Simulation summary

With r²SCAN+rVV10 shifted to the HSE06 gap, we obtain for the radium europium bromide RaEuBr$_{4}$ [C2/c] an onset of direct absorption at 1 per μm of 2.75 eV, a computed onset above band gap of 0.00 eV, an onset of direct absorption at 10 per μm of 2.76 eV, a direct absorption at 589 nm of 0.00 per μm and an efficiency of an ideal solar cell 0.5 μm thick by direct absorption of 6.6 %.
Calculations on Na$_{2}$Sn(C$_{2}$O$_{4}$)$_{2}$ [C2/c] with r²SCAN shifted to the HSE06 gap yield an onset of direct absorption at 1 per μm of 4.15 eV, a computed onset above band gap of 0.05 eV, an onset of direct absorption at 10 per μm of 4.52 eV, a direct absorption at 589 nm of 0.00 per μm and an efficiency of an ideal solar cell 0.5 μm thick by direct absorption of 0.0 %.
Calculations on NaBa$_{4}$B$_{10}$O$_{18}$ClF$_{2}$ [P2$_{1}$/c] with r²SCAN shifted to the HSE06 gap yield an onset of direct absorption at 1 per μm of 7.01 eV, a computed onset above band gap of 0.32 eV, an onset of direct absorption at 10 per μm of 8.21 eV, a direct absorption at 589 nm of 0.00 per μm and an efficiency of an ideal solar cell 0.5 μm thick by direct absorption of 0.0 %.
Calculations on the barium lead tantalum oxide Ba$_{3}$PbTa$_{2}$O$_{9}$ [P$\bar{3}$m1] with r²SCAN shifted to the HSE06 gap yield an onset of direct absorption at 1 per μm of 4.14 eV, a computed onset above band gap of 0.37 eV, an onset of direct absorption at 10 per μm of 4.33 eV, a direct absorption at 589 nm of 0.00 per μm and an efficiency of an ideal solar cell 0.5 μm thick by direct absorption of 0.1 %.
With r²SCAN+rVV10 shifted to the HSE06 gap, we obtain for the yttrium indium chloride Y$_{2}$InCl$_{7}$ [Pnma] an onset of direct absorption at 1 per μm of 4.95 eV, a computed onset above band gap of 0.25 eV, an onset of direct absorption at 10 per μm of 5.16 eV, a direct absorption at 589 nm of 0.00 per μm and an efficiency of an ideal solar cell 0.5 μm thick by direct absorption of 0.0 %.
Calculations on the cobalt platinum fluoride CoPtF$_{6}$ [P$\bar{3}$1c] with r²SCAN+U shifted to the HSE06 gap yield an onset of direct absorption at 1 per μm of 3.48 eV, a computed onset above band gap of 0.09 eV, an onset of direct absorption at 10 per μm of 3.67 eV, a direct absorption at 589 nm of 0.00 per μm and an efficiency of an ideal solar cell 0.5 μm thick by direct absorption of 1.3 %.
Calculations on tristrontium tungstate (Sr$_{3}$WO$_{6}$) [Cc] with r²SCAN shifted to the HSE06 gap yield an onset of direct absorption at 1 per μm of 4.84 eV, a computed onset above band gap of 0.27 eV, an onset of direct absorption at 10 per μm of 5.13 eV, a direct absorption at 589 nm of 0.00 per μm and an efficiency of an ideal solar cell 0.5 μm thick by direct absorption of 0.0 %.
With r²SCAN shifted to the HSE06 gap, we obtain for SrSeF6 [R-3m] an onset of direct absorption at 1 per μm of 5.38 eV, a computed onset above band gap of 0.09 eV, an onset of direct absorption at 10 per μm of 5.41 eV, a direct absorption at 589 nm of 0.00 per μm and an efficiency of an ideal solar cell 0.5 μm thick by direct absorption of 0.0 %.